{"formula": "4H-SiC", "sg": "P63mc", "case": "Fe migration by the interstitial mechanism, path: the lowest for long-range travel within one plane, charge +2", "xc": "DFT-HSE06", "remark": "a change of spin could lower the barrier; a rival form or path lies close; the supercell may bias an open shell's anisotropy; not checked against measurements", "biaxial strain sensitivity of the activation energy for migration, (001) plane, tension positive [meV/%]": -160, "(∂E_m/∂ε)_min over orientations, uniaxial stress along [100], tension positive [meV/%]": -131, "highest change in migration barrier per unit tensile strain over all orientations, uniaxial stress along [100] [meV/%]": 10}